DFT results

At the transition-state theory on r²SCAN+rVV10 level, the reaction O-SiMe(OMe)2* + H2O → O-SiMe(OH)(OMe)* + MeOH (co-reactant's ligand exchange; following O-H* + SiMe(OMe)3 → O-SiMe(OMe)2* + MeOH; the grafted Si is bonded to one O of the surface) on amorphous SiO2 with 4.1 OH per nm² (1.45 nm² cell) (remark: this method missed its lab check on barriers; one patch of a glass that a learned potential made) shows a decadic logarithm of the rate per available site in 1/s, from the gas phase over the barrier, at 1 Torr and 100 °C of -6.1, a decadic logarithm of the rate per available site in 1/s, from the gas phase over the barrier, at 1 Torr and 200 °C of -4.6, a decadic logarithm of the rate per available site in 1/s, from the gas phase over the barrier, at 1 Torr and 300 °C of -3.7, a decadic logarithm of the rate per available site in 1/s, from the gas phase over the barrier, at 1 Torr and 400 °C of -3.0, a lg(k/s⁻¹), adsorbed state → TS, at 100 °C of -2.0 and a lg(k/s⁻¹), adsorbed state → TS, at 200 °C of 0.8.

At the HSE06 ΔSCF on r²SCAN+rVV10 geometries level, a Si atom (in C4H12NSi; bonded to 2 C and N, and to N of the surface) of reacted SiMe2(NMe2)2 (split into C4H12NSi (on Al and N) and C2H6N (on Al)) on clean (10$\bar{1}$0) surface of AlN (surface concentration Γ = 1.08 nm⁻²) (remark: not checked against measurements; other products may be lower) shows a ΔBE(Si 2p3/2) relative to Si bound to 2 N and 2 C in BDMADMS vapor of 0.22 eV.

At the PBE0-D3(BJ)//ωB97X-D3(BJ) level, the dissociation of gaseous H$_{2}$NCH$_{2}$CH$_{2}$NH$_{2}$ into NH$_{2}$CH$_{2}$CH$_{2}$ and NH$_{2}$ (parent molecule: ethylenediamine) (remark: not checked against measurements) shows a bond dissociation energy (BDE) at 0 K of 3.55 eV.

According to HSE06 on r²SCAN+rVV10 geometries, a 3-layer MoS$_{2}$ slab with the stacking sequence AbA-CaC-AbA (bottom-up stacking notation, uppercase anions) (remark: not checked against measurements) has a calculated energy gap of 1.59 eV.

At the r²SCAN+rVV10 level, interstitial B in Ge4Se3S (space group P-1) (an ordered alloy) shows a Bader charge on B for defect charge state q = +3 of 1.02 e, a Bader charge on B for defect charge state q = +1 of 0.74 e, a Bader charge on B for defect charge state q = -1 of 0.19 e, a Bader charge on B for defect charge state q = -2 of 0.07 e and a Bader charge on B for defect charge state q = -3 of -0.01 e.

According to PBE0-D3(BJ), the gas-phase reaction BBr3 → BBr2 + Br (remark: not checked against measurements) has a heat of reaction, ΔH, at 298 K of 405.6 kJ/mol and an entropy of reaction at 298 K and 1 bar of 144 J/(mol K).

At the DFT (LDA) level, perovskite-type SrTiO$_{3}$ in which hafnium replaces 1 of the titanium atoms in 4 formula units (pseudomorphic (110) layer, equibiaxial strain +2%, crystal symmetry P1, pseudocubic axis convention a ≤ b) (remark: the same calculation in r2SCAN+rVV10 missed its lab check; for one orientation of the dopants; the cell is polar, so this may be a frozen ferroelectric's response; r2SCAN+rVV10 missed a lab check of how strain shifts anatase's soft mode; omits the quantum motion that keeps real SrTiO3 non-polar) shows a wavenumber of the soft transverse optical phonon polarised along a of 50 1/cm, an ω$_{soft}$ (E ∥ b) of 95 1/cm, a soft phonon frequency for polarization along c of 159 1/cm, a relative weight of the soft mode in the phonon part of the permittivity (E ∥ a) of 0.29, a fraction of the b-axis ionic permittivity due to the soft mode of 0.17 and a soft-mode share of the c-axis lattice permittivity of 0.12.

According to DFT (PBEsol), wurtzite Al0.75Sc0.25N with La on 4.17% of the cation sites (stress-free, one quasi-random Al34Sc12La2N48 cell) has a longitudinal acoustic velocity along c (open circuit) of 8.62 km/s.

According to r²SCAN+rVV10, the WCl$_{6}$ adsorption complex on OH-covered amorphous Al$_{2}$O$_{3}$, with 7.2 OH groups/nm² (non-dissociative adsorption, θ = 0.90 nm⁻²) (remark: not checked against measurements; one small patch, and a learned potential made the glass; the surface is metastable, as it has a lower form; a bond of the surface opens) has an adsorption energy, defined as E(adsorbate/surface) − E(surface) − E(free adsorbate) of -0.85 eV.

According to ωB97M-V//ωB97X-D3(BJ), gaseous Ti(C5Me5) (name: (pentamethylcyclopentadienyl)titanium) (remark: a ground state's spin is unsure) has a Ti 4s component of the MO hosting the attached electron after geometry relaxation of the anion of 75 %, a residual weight of the relaxed anion's extra-electron orbital after projecting out the occupied free-atom shells of 17 % and a √⟨r²⟩ of the excess-electron orbital at the anion's equilibrium structure of 3.0 angstrom.

According to harmonic transition-state theory on RPBE//rev-vdW-DF2, the dissociation of adsorbed H$_{2}$O into adsorbed OH and H on Mo(111) has a log10 of the forward rate constant in s⁻¹ at 200 °C of 8.2, a log10 of the forward rate constant in s⁻¹ at 300 °C of 9.0, a log10 of the forward rate constant in s⁻¹ at 400 °C of 9.5, a log10(k$_{rev}$/s⁻¹) at 300 °C, per site at unit coverages of 0.5 and a log10 of the reactive uptake coefficient per gas-surface collision at T = 300 °C of -2.9.

According to RPBE//rev-vdW-DF2, ligand dissociation Ti(CH$_{3}$CH(CH$_{3}$)O)* → Ti* + CH$_{3}$CH(CH$_{3}$)O* on the mixed N/Ti-terminated (100) face of TiN has a transition-state energy relative to the adsorbed reactant of 1.48 eV.

At the ωB97M-V//ωB97X-D3(BJ) level, the gas-phase dissociative ionization e⁻ + AlF2Cl → AlFCl + F⁺ + 2 e⁻ (remark: not checked against measurements) shows a 0 K thermochemical threshold energy of 24.06 eV.

At the LAK on r²SCAN geometries level, an H atom (neighbours Ga at 1.55 Å (which has 3 O); nearest O at 2.51 and 2.59 Å) at an O vacancy holding one H (charge -1; as H on metal; the missing O was bonded to 3 Ga; nearest metals In at 1.6 Å, Zn at 1.7 Å, In at 2.6 Å, Ga at 2.7 Å and Zn at 3.9 Å) in a-InGaZnO (In:Ga:Zn = 1:2:1) (remark: such values missed their lab check, which had only other elements; a learned potential made the glass; metals trap two of the electrons, and in HSE06 such forms are almost never as stable as charge +1) shows a C_Q(²H) of 0.083 MHz and an asymmetry η$_{Q}$ of the quadrupole coupling tensor of 0.02.

According to optB88-vdW on rev-vdW-DF2 geometries, an ordered monolayer of the thiol C4H10S (R-SH → RS* + ½ H2, R = butyl) on unmodified copper (100) (remark: this kind of calculation missed its lab check; without the metal adatoms that real thiolates bind) has a most stable coverage by energy per molecule (among 3.94, 4.51 and 5.26) of 4.51 molecules/nm².

At the rev-vdW-DF2//r²SCAN+rVV10 level, the reaction SiH2Cl* → SiH2* + Cl* (decomposition of an adsorbed fragment; the group's Cl moves to a surface Si atom that is three or more bonds from its site, and its Si atom bonds to a surface Si atom that is two bonds from its site) at the two atoms of one dimer (Si-SiH2Cl and Si-Cl) on otherwise clean Si(001)-2×1, strained by −1.5% in its plane (2.29 nm² cell) (remark: not checked against measurements; a state with two lone dangling bonds may have a lower, spin-polarized form) shows a reaction energy of -0.31 eV.

According to DFT (r2SCAN), an O atom (bonded to 1 In, 1 Ga and 2 Zn; 3.84 Å from the defect) at an O vacancy holding two H (charge 0; as two H on metals; the missing O was bonded to 3 Ga; nearest metals Ga at 1.6 Å, Ga at 2.1 Å, Ga at 2.8 Å, Ga at 2.9 Å and Zn at 3.3 Å) in InGaZnO$_{4}$ quenched into the amorphous state at 3 K ps⁻¹ (remark: such values missed their lab check; a learned potential made the glass; includes a lasting rearrangement of the glass) has a ¹⁷O quadrupolar coupling constant C_Q of -2.97 MHz and an asymmetry η$_{Q}$ of the quadrupole coupling tensor of 0.62.

According to HSE06 on r²SCAN geometries, 3C-SiC (F-43m) with Sb on 3.7% of the Si sites (1.8×10²¹ cm⁻³) (periodic array of neutral dopants, at the undoped r2SCAN lattice, no spin-orbit coupling) (remark: not checked against measurements) has an Ω$_{cell}$ × rms electron–dopant matrix element M$_{kk}$′ for k and k′ 0.96 Å⁻¹ apart at 0.89 eV from the band edge of 5 eV Å³.

According to HSE06 + Boltzmann transport with a constant relaxation time, hexagonal LuAuAl (space group P$\bar{6}$2m) (geometry optimized at the r²SCAN level) (remark: the same calculation in r2SCAN missed its lab check on Hall coefficients for a constant mean free path; so anisotropic that a polycrystal's value can lie far from the mean) has an ordinary R$_{H}$ (B ∥ a, B → 0, 295 K) of 3.70 ×10⁻¹⁰ m³/C, an ordinary weak-field Hall coefficient at 295 K with the field along the c axis (negative for electron-like carriers) of 11.9 ×10⁻¹⁰ m³/C and an orientation-averaged normal Hall coefficient at 295 K (low field, negative for n-type conduction) of 6.45 ×10⁻¹⁰ m³/C.

At the DFT (r2SCAN) level, an O atom (bonded to 4 In; 2.92 Å from the defect) at interstitial H (charge +1; as a hydroxyl; nearest metals In at 2.7 Å, Ga at 2.7 Å, In at 2.7 Å, In at 2.8 Å and In at 2.9 Å) in amorphous In-Ga-Zn oxide (In:Ga:Zn = 4:1:1) (remark: not checked against measurements; a learned potential made the glass; without the cell's charged background, about 0.2 eV higher per unit of positive charge; with the core hole its sign may differ) shows an initial-state O 1s core-level shift (CLS) from the mean O binding energy in the defect-free film of 0.69 eV and an initial-state oxygen 1s core-electron binding energy minus that of the same atom without the defect of 0.26 eV.

According to r²SCAN-D4/SMD//B3LYP-D4, silicon nitride Si-N scission by OH⁻ with N(CH$_{3}$)$_{4}$⁺ (aqueous, cluster model Si(NH$_{2}$)$_{2}$F-NHSiH$_{3}$) (1 M pre-complexed etchant, +3 explicit H2O, associative route) (remark: this method missed its lab check) has a free energy of the pre-reaction complex with respect to the isolated reactants at 25 °C of 21.7 kJ/mol, a first transition-state free energy with respect to infinitely separated reactants (silicon–oxygen bond formation and hydrogen transfer, 25 °C) of 41.6 kJ/mol, a relative free energy ΔG of the adduct IM1 at 25 °C (separated reactants taken as zero) of -12.2 kJ/mol, a TS2 free energy referenced to the free reactants (H-transfer step, T = 25 °C) of 23.2 kJ/mol, a Gibbs free energy of the second intermediate (adduct) relative to the separated reactants at 25 °C of 24.2 kJ/mol and a Gibbs free energy of the product complex relative to the separated reactants at 25 °C of -36.7 kJ/mol.

At the HSE06 ΔSCF level, a Si atom (bonded to 2 O at 1.65 Å, 1 Si at 2.30 Å and 1 Ge at 2.39 Å; 0.6 Å into the amorphous SiO2 from the interface) in a stack of SiO2 on Si0.5Ge0.5(001) strained to Si (remark: atoms' shifts narrowly missed their lab check; one small model of the interface; the alloy is an ordered stand-in; the frozen core made Si's shifts 12% too large in test molecules; includes this model's interface dipole) shows a Si 2p binding energy shift relative to the average inside the Si$_{0.5}$Ge$_{0.5}$ layer of 1.78 eV.

According to DFT (PBEsol), iron replacing tungsten at the pure edge (1/2)⟨111⟩ dislocation in cubic W (space group Im$\bar{3}$m) (dislocation with b = 1/2⟨111⟩ lying along ⟨112⟩ in the (110) slip plane, defect–image distance 7.7 Å along the line) has a shortest interatomic distance to Fe in the bulk crystal of 2.71 angstrom, a Löwdin partial charge of Fe in bulk material of 0.52 e and a local magnetic moment of Fe in the bulk host (Hirshfeld partitioning) of 2.18 μB.

At the PBE0-D3(BJ)//ωB97X-D3(BJ) level, the reaction AlH$_{2}$(SiH$_{3}$)(g) → AlH(SiH$_{3}$)(g) + H(g) (remark: not checked against measurements) shows a bond dissociation energy (BDE) at 0 K of 3.29 eV.

At the DFT (r2SCAN) level, an O atom (bonded to 3 Ga; 3.17 Å from the defect) at an O vacancy holding one H (charge -1; as H on metal; the missing O was bonded to 3 Ga; nearest metals Ga at 1.6 Å, In at 1.8 Å, Ga at 2.1 Å, Ga at 3.1 Å and Ga at 3.4 Å) in indium gallium oxide (amorphous, 1 In per 5 Ga) (remark: not checked against measurements; a learned potential made the glass; metals trap two of the electrons, and in HSE06 such forms are almost never as stable as charge +1; without the cell's charged background, about 0.2 eV higher per unit of positive charge; with the core hole its sign may differ) shows an initial-state O 1s core-level shift (CLS) from the mean O binding energy in the defect-free film of -0.02 eV and an initial-state oxygen 1s core-electron binding energy minus that of the same atom without the defect of -0.08 eV.

According to DD-PBE0, oxygen vacancy in 5:1:6 amorphous In-Ga-Zn oxide (In:Ga:Zn cation ratio) (mean value over the sites) (remark: a learned potential made the glass; not checked against measurements; only 10 of 28 sites gave a value; in r2SCAN it would probably ionise first at most sites; a larger cell would probably lower r2SCAN's barrier at most sites) has a minimum activation energy for a single vacancy jump, charge state 0 of 1.89 eV.

At the B3LYP-D4/C-PCM with no outer waters level, aqueous-phase [Ga(C$_{2}$H$_{3}$N$_{3}$)(OH)(H$_{2}$O)$_{4}$]2+ (octahedral, singlet, ligand bound by 1 ring N, protonated at ring N; ligand, in any protonation state: 1,2,4-triazole) shows a highest vibrational wavenumber in the harmonic approximation of 3817 1/cm.

At the r²SCAN+rVV10 level, a free-standing HfO$_{2}$ slab (parent phase: polar orthorhombic Pca21, orientation: (011), cation layers: 8) (1×2 slab, polar c axis, OH⁻ and H⁺ adsorbed on the positive and negative faces respectively, 3 of each per 74 Å² cell) (remark: the same calculation in HSE06 missed its lab check; it may have no barrier to the lower form; sensitive to the arrangement of H; only metastable; the k-mesh can miss a band edge) shows a bulk-referenced ionization potential of the positively polarized surface of 8.17 eV and a depth of the bulk valence band maximum below the vacuum level of the negative polar face of 5.94 eV.

According to DD-RSH-CAM, titanium at the tin position in tetragonal rutile SnO$_{2}$ has a closest titanium–oxygen distance, charge state +2 of 1.83 angstrom, a distance of the Ti atom from the lattice site, charge +2 of 0.32 angstrom, a closest titanium–oxygen distance, charge state +1 of 1.83 angstrom, a distance of the Ti atom from the lattice site, charge +1 of 0.20 angstrom, a closest titanium–oxygen distance, charge state 0 of 1.98 angstrom and a distance of the Ti atom from the lattice site, charge 0 of 0.00 angstrom.

According to ωB97X-D3(BJ), gaseous MgEt2 (name: diethylmagnesium) has a zero-point energy E$_{ZP}$ of 3.476 eV.

At the transition-state theory on r²SCAN+rVV10 level, the reaction Cl* + H* → HCl(g) (recombinative desorption) at neighbouring atoms of two dimers in one row (Ge-Cl and Ge-H) on otherwise H-covered Ge(001)-2×1 at ε∥ = −3.0% (periodic surface cell, 2.41 nm²) (remark: this method missed its lab check on barriers; a lower path may exist; the products lie above the transition state; the saddle may be that of another motion) shows a log10 of the rate constant in s⁻¹ at 300 °C of -3.5, a log10 of the rate constant in s⁻¹ at 400 °C of -0.8 and a log10 of the rate constant in s⁻¹ at 500 °C of 1.2.

According to hybrid DFT (HSE06), an indium-site vacancy adjacent to a phosphorus-site vacancy in zinc-blende InP (most stable geometry for each charge state) has a V$_{rel}$ (q = +1, E$_{F}$ = VBM) of 6.0 Å3, an Ω$_{rel}$ for q = +1 with E$_{F}$ at the conduction-band minimum of 20.2 Å3, a biaxial strain coefficient of the defect formation energy ((001) plane, tensile positive), lowest value over all orientations, charge state +1, Fermi energy at the valence-band edge of -48 meV/%, a maximum dE_f/dε over defect orientations for biaxial tensile strain in the (001) plane, q = +1, E$_{F}$ at the VBM of -12 meV/%, a strain sensitivity of the defect formation energy under [110] uniaxial tensile stress, signed minimum over orientations (q = +1, Fermi level at VBM) of -38 meV/% and a maximum strain derivative of the defect formation energy over orientations, uniaxial tension along [110], charge state +1, Fermi level at the VBM of -3 meV/%.